Computed values

PET-OMat-S (machine-learned potential) predicts that AgCuNiSn (Pmn21, No. 31) has a volume of 15.3 Å³ per atom.
GGA-PBE gives Li_i^{0} in Ga4C (R-3m, No. 166) (30-atom cell) a largest shift of a host atom of 0.163 Å.
GGA-PBEsol predicts that Pb_Bi in BiFe2AlO6 (R3, No. 146) (1 in 4) (remark: doubtful) has a computed widest gap near the Fermi level of 0.334 eV.
HSE predicts that SiGe (P3m1, No. 156) has a computed widest gap near the Fermi level of 0.795 eV and a computed gap between filled and empty levels of 0.795 eV. Measurements on Si0.5Ge0.5 (alloy, amorphous) find an optical gap of 1.45 eV (film, hydrogenated a-Si,Ge:H, about 50 at.% Ge, glow discharge, Tauc plot).